{"compound": "H2NiSO5", "space_group": "C2/c", "method": "DFT-HSE06", "largest spin moment on one atom [μB]": 1.770}
{"compound": "C40 niobium disilicide", "space_group": "P6_222", "system": "(0001) face, 8.8-Å-thick slab", "method": "DFT-PBEsol", "mean distance to the nearest neighbour [Å]": 2.562, "distance between the film's outermost nuclei [Å]": 6.596, "shortest distance between two atoms [Å]": 2.539}
{"compound": "B2 LiAg", "method": "DFT-r2SCAN", "density of states within about 0.2 eV of the Fermi level [states/eV per atom]": 0.275, "mean Fermi velocity [10⁵ m/s]": 9.391}
{"compound": "M-yttrium orthotantalate", "system": "(010) face, 11.1-Å-thick slab", "method": "DFT-PBE", "mean distance to the nearest neighbour [Å]": 1.947, "distance between the film's outermost nuclei [Å]": 10.28, "shortest distance between two atoms [Å]": 1.861}
{"compound": "2H-zinc monosulfide", "system": "Cd-for-Zn substitution, 1 out of 18", "method": "HSE06+D3(BJ)", "calculated widest gap near the Fermi level [eV]": 3.439, "calculated gap between filled and empty levels [eV]": 3.439, "experimental value": "undoped ZnS (2H, P63mc): band gap = 3.91 eV (2 K, gap at Gamma)"}
{"compound": "Ti2VC3", "space_group": "Immm", "system": "(001) face, 4.5-Å-thick slab", "method": "DFT (LDA)", "remark": "doubtful: it includes the strain energy of another functional's geometry", "surface energy [J/m2]": 4.18}
{"compound": "ZrGe3O8", "space_group": "Immm", "system": "Bi-for-Ge substitution (site 2 of 2), 1 out of 6", "method": "vdW-DF-cx", "remark": "doubtful: it includes the strain energy of another functional's geometry", "substitution energy [eV]": 3.25}
{"compound": "CrSiTe3", "space_group": "R-3", "method": "rev-vdW-DF2", "energy of formation [eV/atom]": -0.13}
{"compound": "CuSbPCl", "space_group": "P3m1", "method": "SevenNet-0+D3(BJ) (machine-learned potential)", "remark": "doubtful: it relaxed to a cell whose proportions differ from the given one's by over 8%", "volume [Å³/atom]": 19.5}
{"compound": "ordered Sn0.5Ge0.5O2", "space_group": "Cmmm", "system": "(100) face, 12.9-Å-thick slab", "method": "HSE06@PBE", "calculated smallest direct gap [eV]": 2.373}
{"compound": "HfSnS4", "space_group": "P3m1", "system": "Cl-for-S substitution (site 3 of 4), 1 out of 16", "method": "DFT-r2SCAN", "remark": "doubtful", "net spin moment of the cell [μB]": 0.333, "largest spin moment on one atom [μB]": 0.062}
{"compound": "BaMo6S8", "space_group": "R-3", "system": "neutral Mo vacancy, 30-atom cell, from the pure elements", "method": "DFT-r2SCAN", "defect formation energy [eV]": 2.51}
{"compound": "ordered Mg0.5Zn0.5Te", "space_group": "P3m1", "system": "As-for-Te substitution (site 5 of 6), x_As = 16.7%", "method": "WC", "calculated widest gap near the Fermi level [eV]": 1.011, "calculated gap between filled and empty levels [eV]": 0.000}
{"compound": "SnSi5", "space_group": "Imm2", "system": "(010) face, H-capped slab of thickness 11.9 Å", "method": "DFT-PBE", "electron affinity [eV]": 3.71}
{"compound": "CaCo2P2", "space_group": "I4/mmm", "system": "(100) face, 7.7-Å-thick slab", "method": "DFT-PBE", "mean distance to the nearest neighbour [Å]": 2.293, "distance between the film's outermost nuclei [Å]": 6.360, "shortest distance between two atoms [Å]": 2.122}
{"compound": "HfNCl", "space_group": "R-3m", "system": "O substituting for Cl, under +1.6% of biaxial strain in the (0001) plane (on the ordered crystal's own axes), 25% O", "method": "PBE+D3(BJ)", "lattice constant a [Å]": 3.631, "lattice constant c [Å]": 25.79, "mean distance from the doped site to its 6 nearest neighbours [Å]": 2.428, "change in volume per atom [%]": -5.690}